Computed values

Compound	Symmetry	Case	Theory	Remark	Result
TaNbMoAl9	Fmm2	Pb substituting for Al (next to 8 Al, 2 Mo and 2 Nb), 1 in 27	r2SCAN-L	-	mean density of states in a window of roughly ±0.4 eV centred on E_F 0.360 states/eV per atom
Zr4Au3In	P4/mmm	neutral Au interstitial, 32-atom cell	vdW-DF2	-	mean density of states in a window of roughly ±0.4 eV centred on E_F 0.941 states/eV per atom
Sr₂ScPd₇P₃	I4̄m2	K dopant on a Sr site, site fraction 1/4	HSE12s	-	mean density of states in a window of roughly ±0.4 eV centred on E_F 0.349 states/eV per atom
Ba2Mg17	R-3m	K substituting for Ba, 1 in 4	LDA	-	mean density of states in a window of roughly ±0.4 eV centred on E_F 0.524 states/eV per atom
CaMg₃CuSe₅	Imm2	-	TASK	-	mean density of states in a window of roughly ±0.4 eV centred on E_F 0.364 states/eV per atom
HfZrSe₂Te₂	P3̄m1	-	MVS	-	mean density of states in a window of roughly ±0.4 eV centred on E_F 0.095 states/eV per atom
RuPt2CuAl2	P-4m2	neutral Cu interstitial, 24-atom cell	PBEsol	-	mean density of states in a window of roughly ±0.4 eV centred on E_F 0.660 states/eV per atom
Zr8In2C3N3	P-3m1	W substituting for Zr (next to 6 C), 1 in 24	HSE06	-	mean density of states in a window of roughly ±0.4 eV centred on E_F 0.236 states/eV per atom
La₂Pt₃ZnSn₄	P4̄m2	-	optPBE-vdW	-	mean density of states in a window of roughly ±0.4 eV centred on E_F 0.443 states/eV per atom
Sr₂Pt₃ZnGe₄	P4̄m2	Co dopant on a Pt site (4-fold site), x_Co = 6.67%	PBEsol	-	mean density of states in a window of roughly ±0.4 eV centred on E_F 0.441 states/eV per atom
Li₂SrAg₂P₂	R3̄m	S dopant on a P site, site fraction 1/8	r2SCAN+SOC	-	mean density of states in a window of roughly ±0.4 eV centred on E_F 0.137 states/eV per atom
Co4CuAl5	C2/m	-	MS1	-	mean density of states in a window of roughly ±0.4 eV centred on E_F 0.507 states/eV per atom
HfTiV₂O₈	Cmmm	-	PBEsol	-	mean density of states in a window of roughly ±0.4 eV centred on E_F 0.386 states/eV per atom; spin polarization near E_F 90.55 %; G_Hill 105.4 GPa; isotropic Young's modulus in the Voigt–Reuss–Hill (VRH) scheme 274.7 GPa; largest local magnetic moment (spin contribution) 0.826 μB; Poisson's ratio ν_H in the Hill approximation 0.303
Nb₃Te₄	P6₃/m	Ag dopant on a Nb site, site fraction 1/12	r²SCAN	-	mean density of states in a window of roughly ±0.4 eV centred on E_F 0.411 states/eV per atom
Cs₈Rb₂KNaAs₄	Imm2	-	PBEsol	doubtful: the average over energy may be far from the value at the Fermi level itself, and can even change the other way	mean density of states in a window of roughly ±0.4 eV centred on E_F 0.576 states/eV per atom
CaW₂B₆	Immm	neutral N at an interstitial site, 27-atom simulation cell	rMS-RPBEl	-	mean density of states in a window of roughly ±0.4 eV centred on E_F 0.261 states/eV per atom